## intermetallic PtPd3CuAl3 [P4mm]
DFT-PBE results
volume: 14.3 Å³ per atom

## lead sulfide, freestanding sheet
DFT-PBEsol results
computed band gap: 1.54 eV

## ordered SrHf0.5Ti0.5O3 [C2/m]
LAK results
remark: doubtful
hole mass (harmonic mean over directions): 1.874 m_e

## RuWCN [Pmn21]
PET-MAD-S 1.6 (machine-learned potential) results
volume: 10.4 Å³ per atom

## AgNiAsCl [R3m], +1.6% biaxial strain in the (0001) plane
PET-OMat-S (machine-learned potential) results
volume: 18.8 Å³ per atom

## magnesium indium hafnium oxide (MgIn2HfO6) [P-3m1], +2.25% uniaxial strain along [11-20]
DFT-PBEsol results
remark: without LO-TO splitting
highest zone-center phonon: 663 cm⁻¹

## LiBeAs [P4/nmm]
DFT-PBE results
formation energy: -0.49 eV per atom

## tantalum tungsten nitride (TaW2N3) [P-6m2]
PET-OMAD-S (machine-learned potential) results
lowest optical phonon at the zone centre (negative if imaginary): 82.16 cm⁻¹

## GeBi2Sb2Te7 [P3m1], -1.5% biaxial strain in the (0001) plane
DFT (LDA) results
energy relative to the unstrained cell: 3.598 meV/atom
mean in-plane stress, positive in tension: -1.227 GPa

## intermetallic Li3Pd [I4/mmm]
PW91 results
formation energy: -0.32 eV per atom

## MgAl2SiO6 [P-3m1], +1.5% biaxial strain in the (0001) plane
PBE+D3(BJ) results
lattice constant a: 2.945 Å
lattice constant c: 13.77 Å
density: 3.248 g/cm³
mean distance to the nearest neighbour: 1.814 Å
shortest distance from Al to its first shell of neighbours: 1.696 Å
longest distance from Al to its first shell of neighbours: 1.808 Å

## lead metasilicate [Pm-3m]
revPBE results
computed smallest direct gap: 2.784 eV

## BaSrTa2O6 [P4/mmm]
TPSS results
remark: doubtful
density of states within about 0.2 eV of the Fermi level: 0.242 states/eV per atom

## MgCdZn6S8 [P-42m]
DFT-PBE results
elastic Debye temperature: 326.1 K

## ordered GeS0.25Se0.5Te0.25 [Pm], +1.5% uniaxial strain along [100], other dimensions held
r2SCAN+rVV10 results
mean distance to the nearest neighbour: 2.527 Å
shortest distance from Se to its first shell of neighbours: 2.553 Å
longest distance from Se to its first shell of neighbours: 2.573 Å

## Pt3S3Te2Se, sheet, -1% biaxial strain in its plane
DFT-PBE results
remark: doubtful
ionization energy: 4.99 eV

## Cd6S5Se [P-3m1]
DFT-PBE results
volume: 21.1 Å³ per atom

## ordered Sn0.5Ge0.5SSe, freestanding sheet, +2% uniaxial strain along a shortest lattice vector
DFT-r2SCAN results
energy relative to the unstrained cell: 3.017 meV/atom
uniaxial stress, positive in tension: 1.288 N/m

## ordered PbZr0.5Ti0.5O3 [P4/mmm]
WC results
formation energy: -2.53 eV per atom

## GeSiO4 [Cmmm], on the lattice of SnSiO4
HSE06@PBE results
computed band gap: 2.89 eV

## ordered Hf0.25Ti0.75O2 [P2], +1.5% biaxial strain in the (001) plane
DFT-PBEsol results
computed smallest direct gap: 2.643 eV

## ordered Cd0.75Hg0.25Se0.5Te0.5 [Pmm2]
MACE-MPA-0 (machine-learned potential) results
remark: without LO-TO splitting
highest zone-center phonon: 164 cm⁻¹

## GeSi6C7 [R3m], -0.5% uniaxial strain along [11-20]
GFN1-xTB (tight binding) results
hole mass (harmonic mean over directions): 0.917 m_e

## Hf4S3Te3Se2, sheet, +1% biaxial strain in its plane
WC results
work function: 5.05 eV

## magnesium silicon nitride [P-6m2]
DFT (LDA) results
computed band gap: 0.17 eV
experiment: MgSiN2 (Pna21): band gap 5.6 eV (X-ray emission and absorption)

## cesium potassium manganese fluoride (CsK2MnF5) [P4/mbm]
DFT-r2SCAN results
magnetic moment: 0.56 μB per atom

## fresnoite (Ba2TiSi2O8), +3% biaxial strain in the (001) plane
DFT-r2SCAN results
remark: doubtful
electron effective mass: 3.04 electron masses

## manganese iron silicide (Mn3FeSi4) [R3], +3% shear strain between [0001] and [11-20]
DFT (LDA) results
density of states within about 0.2 eV of the Fermi level: 1.013 states/eV per atom
energy relative to the unstrained cell: 4.232 meV/atom
shear stress: 4.185 GPa

## SnO2, sheet
DFT (LDA) results
mean in-plane Young's modulus of the sheet: 128.0 N/m

## intermetallic Ta2Ru2IrCo3 [C2/m], -0.75% biaxial strain in the (001) plane
DFT-PBEsol results
lattice constant a: 9.028 Å
lattice constant b: 5.286 Å
lattice constant c: 5.302 Å
density: 14.86 g/cm³
mean distance to the nearest neighbour: 2.615 Å
shortest distance from Ru to its first shell of neighbours: 2.615 Å

## TiSSe, freestanding sheet, on the lattice of HfSSe
DFT-PBEsol results
ionization energy: 5.74 eV

## lithium copper oxide (LiCu3O2) [R-3m]
r2SCAN+D4 results
electron effective mass: 1.28 electron masses